Computed values

When BiGaZn2O6 (space group R3) is calculated with rSCAN, the harmonic average of the effective mass of holes over crystal directions is 2.352 m0.
When Pb2SnO6 (space group C2/m) is calculated with N12 (remark: doubtful: the gap is so narrow that the bands may be inverted), the harmonic average of the effective mass of holes over crystal directions is 2.477 m0.
We ran TASK on Al2YSc3N6 (space group P-3m1) and found that its harmonic average of the effective mass of holes over crystal directions is 0.453 m0.
We ran MGGAC on Al2InPAs2 (space group I-4m2) and found that its harmonic average of the effective mass of holes over crystal directions is 0.323 m0.
When CuBa2LiO4 (space group P4/mmm) is calculated with DFT-PBEsol (remark: doubtful), the harmonic average of the effective mass of holes over crystal directions is 1.100 m0.
We ran DFT-PBEsol on TlLiS (space group P3m1) and found that its harmonic average of the effective mass of holes over crystal directions is 0.385 m0, its shear modulus (VRH average) is 7.52 GPa, its Young's modulus E in the Hill approximation is 19.72 GPa, its C11 is 42.66 GPa and its C12 is 17.28 GPa.
We ran PBEsol+D3(BJ) on CaKCsH4 (space group I4mm) and found that its harmonic average of the effective mass of holes over crystal directions is 1.020 m0, its shear modulus (VRH average) is 12.48 GPa, its Young's modulus E in the Hill approximation is 31.04 GPa, its C11 is 46.88 GPa and its C12 is 8.16 GPa.
When WGa2Ba3O9 (space group P-3m1) is calculated with DFT (LDA) (remark: doubtful), the harmonic average of the effective mass of holes over crystal directions is 1.246 m0.
We ran SCAN on Ga4AsPSb2 (space group I-4) and found that its harmonic average of the effective mass of holes over crystal directions is 0.083 m0.
When magnesium pyrovanadate (Mg2V2O7) (space group C2/m) is calculated with DFT-PBEsol, the harmonic average of the effective mass of holes over crystal directions is 2.037 m0, the shear modulus (VRH average) is 43.27 GPa, the Young's modulus E in the Hill approximation is 114.9 GPa, the VRH Poisson's ratio is 0.327 and the longitudinal wave velocity of the polycrystalline aggregate is 7.159 km/s.
When Zn3MgSeTe2S (space group Pm) is calculated with TASK, the harmonic average of the effective mass of holes over crystal directions is 0.373 m0.
When MgSiAsP (space group I212121) is calculated with AK13, the harmonic average of the effective mass of holes over crystal directions is 0.454 m0.